Simulation summary

amorphous indium gallium zinc oxide with an atomic ratio of In:Ga:Zn = 2:1:3, Ga atom (bonded to 5 O; 3.63 Å from the defect) at an O vacancy holding one H (charge +1; as H on metal; the missing O was bonded to 1 In and 2 Zn; nearest metals Zn at 1.8 Å, In at 2.0 Å, Zn at 2.6 Å, Zn at 3.4 Å and Zn at 3.4 Å)
functional: LAK on r2SCAN geometries
remark: such values missed their lab check; a learned potential made the glass
quadrupole interaction constant C_Q of the ⁷¹Ga nucleus: 15.7 MHz

CCCH₂CH₂C(O)O adsorbed on the Ir (100) facet
functional: optB88-vdW//rev-vdW-DF2
remark: the same calculation in rev-vdW-DF2 missed its lab check
formation energy relative to CH₄(g), H₂O(g) and H₂(g): 4.42 eV

HfZrO4 (Pc), Sr on Hf's site next to Ti on Hf's site, an ordered alloy, in its lowest form at each charge
functional: r2SCAN
remark: the pair may not be bound; not checked against measurements
E(3-/2-) - E_VBM: 3.77 eV
dε(-2/-3)/dP, referenced to the VBM: 24 meV/GPa
pressure coefficient of the (-2/-3) transition level relative to the conduction band, as depth below the CBM: -11 meV/GPa

rock salt Al0.75Sc0.25N with Mg on 8.33% of the cation sites and Si on 8.33% of the cation sites, stress-free, one quasi-random Al28Sc12Si4Mg4N48 cell
functional: r2SCAN+rVV10
cell volume divided by the number of cation sites: 18.23 Å³

Ga-Zn-O in the amorphous phase (Ga:Zn at. ratio 1:1), Zn atom (bonded to 4 O; 2.44 Å from the defect) at interstitial H (charge +1; as a hydroxyl; nearest metals Ga at 2.3 Å, Zn at 2.4 Å, Zn at 2.5 Å, Ga at 2.7 Å and Ga at 2.8 Å)
functional: r2SCAN
remark: not checked against measurements; a learned potential made the glass; without the cell's charged background, about 0.2 eV higher per unit of positive charge; with the core hole its sign may differ
ΔEB(Zn 1s, initial state) with respect to the pristine-film Zn average: 0.71 eV
ΔEB(Zn 1s, initial state) with respect to the same site in the defect-free cell: 0.39 eV

diamond cubic Si (Fd-3m), Bi on Si's site next to a vacancy of Si, charge -1, spin 1, about C3v symmetry, nucleus: Si with 3 Si at 2.34 Å and 1 Bi at 2.71 Å, 4.51 Å from the atom with the most spin, mean of 3 alike
functional: r2SCAN on HSE06 geometries
site spin magnetisation (Voronoi-cell integration): 0.055 electrons

HCOO adsorbed on the Mo(110) surface precovered with 2.9 × 10^14 (CH₃)₃CN/cm², surface cell area 1.75 nm²
functional: rev-vdW-DF2
remark: this method missed its lab check on clean surfaces; the clean surface's cell may differ in width
weakening of adsorption relative to the clean surface (positive if weaker): 0.16 eV

the reaction Rh(acac)(CO)2* → Rh(CH3C(O)CHC(CH2)O)(CO)2* + H* on Rh(211) precovered with 7.9 NH per nm², 1.78 nm² cell, acac: acetylacetonate
functional: harmonic transition-state theory on optB88-vdW//rev-vdW-DF2
remark: the same calculation in rev-vdW-DF2 missed its lab check on clean surfaces' barriers; may be too fast, as any rise to the separated fragments isn't counted
log10 k_fwd (s⁻¹) at 200 °C: -4.7
log10 k_fwd (s⁻¹) at 300 °C: -1.8
log10 k_fwd (s⁻¹) at 400 °C: 0.3
log10 of the unblocked reaction probability per gas-surface encounter at 300 °C (no blocking by the layer): -2.7

Ru (P63/mmc), ordered alloy with Ta on 1 of 16 Ru sites, neutral Ru15Ta cell of symmetry P-6m2, in tension along [0001], other stresses relaxed
functional: r2SCAN
remark: run without spin, though a magnetic state lies lower at the highest stress
length of the most stretched Ru–Ru bond at 0% tensile strain: 2.649 Å
length of the most stretched Ru–Ru bond at 1% tensile strain: 2.665 Å
length of the most stretched Ru–Ru bond at 2.5% tensile strain: 2.690 Å
length of the most stretched Ru–Ru bond at 5% tensile strain: 2.735 Å
length of the most stretched Ru–Ru bond at 7.5% tensile strain: 2.782 Å
length of the most stretched Ru–Ru bond at 8.8% tensile strain: 2.816 Å

gas-phase ion-pair formation e⁻ + Ti(CH2tBu)Cl3 → Ti(CH2tBu)Cl2⁺ (rearranged) + Cl⁻ + e⁻
functional: PBE0-D3(BJ)//ωB97X-D3(BJ)
remark: not checked against measurements
thermodynamic energy threshold E_thr at 0 K: 7.60 eV

AlBrI–I bond-breaking step AlBrI₂* → AlBrI* + I* on Al-terminated D023-ZrAl₃(110)
functional: optB88-vdW//rev-vdW-DF2
remark: this method puts whole depositions too far uphill
surface reaction energy ΔE, each adsorbate in its own cell: -0.17 eV

Pt(CH3)(cod) adsorbed on Pt(111), cod: 1,5-cyclooctadiene
functional: r2SCAN+rVV10//rev-vdW-DF2
remark: the same calculation in rev-vdW-DF2 missed its lab check
formation energy, ΔE_form, using solid Pt, CH₄ gas and H₂ gas as references: 7.62 eV

monoclinic zirconium oxide, Cl–Ta defect pair (Cl_O–Ta_Zr), charge 0, spin 1, on the O site with 3 Zr at a mean 2.09 Å, about C1 symmetry, nucleus: Zr with 7 O at 2.05 to 2.28 Å, 3.19 Å from the atom with the most spin
functional: HSE06
remark: hardly checked against measurements for such a metal; the isotropic part lacks core polarization
b(⁹¹Zr) (axial hf coupling, A∥ = a + 2b): -1.00 MHz

In-Zn-O in the amorphous phase (In:Zn at. ratio 5:1), O atom (bonded to 3 In; 2.85 Å from the defect) at interstitial H (charge -1; as H on metal; nearest metals In at 1.9 Å, In at 2.0 Å, Zn at 2.7 Å, In at 2.9 Å and In at 3.5 Å)
functional: r2SCAN
remark: not checked against measurements; a learned potential made the glass; usually not the lowest form at this charge; includes a lasting rearrangement of the glass; without the cell's charged background, about 0.2 eV higher per unit of positive charge; with the core hole its sign may differ
ΔEB(O 1s, initial state) with respect to the pristine-film O average: -0.48 eV
ΔEB(O 1s, initial state) with respect to the same site in the defect-free cell: 0.05 eV

Lu-doped polar orthorhombic HfO₂ (Pca2₁) with Lu on 6.25% of cation sites and charge-compensating vacancies on 1.56% of O sites, Hf₃₀Lu₂O₆₃ SQS (one configuration), (111) film strained biaxially by 0%, collective polarization reversal, o-t-o path
functional: LDA
remark: the same calculation in r2SCAN+rVV10 missed its lab check; real films switch at far lower fields
Ec (intrinsic, max. path slope, forward): 14.3 MV/cm
Ec,int from the path's maximum slope, backward direction: 13.7 MV/cm

amorphous indium gallium zinc oxide with an atomic ratio of In:Ga:Zn = 1:1:2, Zn atom (bonded to 4 O; 3.07 Å from the defect) at an O vacancy with one H 2.2 Å away (charge -1; as H on metal; the missing O was bonded to 2 Ga and 1 Zn; the metals nearest to the vacant site are Ga at 1.6 Å, Zn at 1.7 Å, Ga at 2.7 Å, Zn at 3.1 Å and Zn at 3.2 Å)
functional: r2SCAN
remark: such values missed their lab check; a learned potential made the glass; metals trap two of the electrons, and in HSE06 such forms are almost never as stable as charge +1; includes a lasting rearrangement of the glass
⁶⁷Zn quadrupolar coupling constant C_Q: -21.0 MHz
asymmetry ηQ of the quadrupole coupling tensor: 0.30